Calculated properties

At the r2SCAN+rVV10 level, adsorbed In cluster of size n = 6 on Ta(110) (lowest heaped or upright form) shows a closest In···In contact within the cluster of 2.91 angstrom, a shortest adsorbate–Ta(surface) distance of 2.80 angstrom, a net Bader charge of the cluster of -0.90 e, a ms of the cluster (Hirshfeld, net) of 0.0 μ_B and a cluster adhesion energy referenced to the unrelaxed gas-phase cluster in its supported shape (positive means bound) of 11.62 eV.
At the r2SCAN+rVV10 level, adsorbed In cluster of size n = 3 on W(110) (lowest heaped or upright form) shows a closest In···In contact within the cluster of 2.87 angstrom, a shortest adsorbate–W(surface) distance of 2.73 angstrom, a net Bader charge of the cluster of 0.21 e, a ms of the cluster (Hirshfeld, net) of 0.0 μ_B and a cluster adhesion energy referenced to the unrelaxed gas-phase cluster in its supported shape (positive means bound) of 6.02 eV.
At the r2SCAN+rVV10 level, In_4 cluster on graphene (lowest flat-lying form) shows a closest In···In contact within the cluster of 3.00 angstrom, a shortest adsorbate–C(surface) distance of 3.09 angstrom, a net Bader charge of the cluster of 0.53 e, a ms of the cluster (Hirshfeld, net) of 0.4 μ_B and a cluster adhesion energy referenced to the unrelaxed gas-phase cluster in its supported shape (positive means bound) of 0.77 eV.
According to r2SCAN+rVV10, a supported In_2 cluster on bare AlN(10-10) (lowest flat-lying form) has a closest In···In contact within the cluster of 2.87 angstrom, a shortest adsorbate–N(surface) distance of 2.40 angstrom, a net Bader charge of the cluster of 0.05 e, a ms of the cluster (Hirshfeld, net) of 0.0 μ_B and a cluster adhesion energy referenced to the unrelaxed gas-phase cluster in its supported shape (positive means bound) of 3.18 eV.
At the r2SCAN+rVV10 level, a 6-atom In cluster on the hydroxylated α-Al2O3(0001) surface (bridging OH density 15.3 nm⁻²) (lowest flat-lying form) (remark: the flat form isn't level) shows a closest In···In contact within the cluster of 2.82 angstrom, a shortest adsorbate–O(surface) distance of 2.56 angstrom, a net Bader charge of the cluster of 0.24 e, a ms of the cluster (Hirshfeld, net) of 0.0 μ_B and a cluster adhesion energy referenced to the unrelaxed gas-phase cluster in its supported shape (positive means bound) of 2.13 eV.
According to r2SCAN+rVV10, adsorbed In cluster of size n = 3 on Mo(110) (lowest heaped or upright form) has a closest In···In contact within the cluster of 2.86 angstrom, a shortest adsorbate–Mo(surface) distance of 2.71 angstrom, a net Bader charge of the cluster of 0.04 e, a ms of the cluster (Hirshfeld, net) of 0.0 μ_B and a cluster adhesion energy referenced to the unrelaxed gas-phase cluster in its supported shape (positive means bound) of 5.97 eV.
According to r2SCAN+rVV10, a 3-atom In cluster on bare TiN(100) (lowest heaped or upright form) has a closest In···In contact within the cluster of 2.89 angstrom, a shortest adsorbate–N(surface) distance of 2.29 angstrom, a net Bader charge of the cluster of -0.07 e, a ms of the cluster (Hirshfeld, net) of 0.0 μ_B and a cluster adhesion energy referenced to the unrelaxed gas-phase cluster in its supported shape (positive means bound) of 3.17 eV.
At the r2SCAN+rVV10 level, In6 cluster adsorbed on monolayer MoS2 (lowest heaped or upright form) shows a closest In···In contact within the cluster of 2.91 angstrom, a shortest adsorbate–S(surface) distance of 2.85 angstrom, a net Bader charge of the cluster of 0.85 e, a ms of the cluster (Hirshfeld, net) of 0.0 μ_B and a cluster adhesion energy referenced to the unrelaxed gas-phase cluster in its supported shape (positive means bound) of 1.76 eV.
According to r2SCAN+rVV10, adsorbed In cluster of size n = 4 on Cu(100) (lowest heaped or upright form) has a closest In···In contact within the cluster of 2.97 angstrom, a shortest adsorbate–Cu(surface) distance of 2.50 angstrom, a net Bader charge of the cluster of 0.72 e, a ms of the cluster (Hirshfeld, net) of 0.0 μ_B and a cluster adhesion energy referenced to the unrelaxed gas-phase cluster in its supported shape (positive means bound) of 7.10 eV.
At the PBEsol level, an adsorbed indium cluster of 4 atoms on the clean Ta-terminated θ-TaN(0001) surface (lowest heaped or upright form) shows a closest In···In contact within the cluster of 3.00 angstrom, a shortest adsorbate–Ta(surface) distance of 2.95 angstrom, a net Bader charge of the cluster of -0.18 e, a ms of the cluster (Hirshfeld, net) of 0.0 μ_B and a cluster adhesion energy referenced to the unrelaxed gas-phase cluster in its supported shape (positive means bound) of 8.28 eV.
According to r2SCAN+rVV10, a 3-atom In nanocluster on the Si(100)-(2×1) surface whose dimer atoms are each terminated by one H (lowest heaped or upright form) has a closest In···In contact within the cluster of 2.92 angstrom, a shortest adsorbate–H(surface) distance of 2.38 angstrom, a net Bader charge of the cluster of 0.29 e, a ms of the cluster (Hirshfeld, net) of 2.3 μ_B and a cluster adhesion energy referenced to the unrelaxed gas-phase cluster in its supported shape (positive means bound) of 0.77 eV.
At the r2SCAN+rVV10 level, a 4-atom In cluster on Ru(0001), with a quarter layer of O in hcp hollows (2×2) (lowest flat-lying form) (remark: the slab's magnetism may be an artefact) shows a closest In···In contact within the cluster of 2.98 angstrom, a shortest adsorbate–Ru(surface) distance of 2.69 angstrom, a net Bader charge of the cluster of 1.53 e, a ms of the cluster (Hirshfeld, net) of 0.0 μ_B and a cluster adhesion energy referenced to the unrelaxed gas-phase cluster in its supported shape (positive means bound) of 8.87 eV.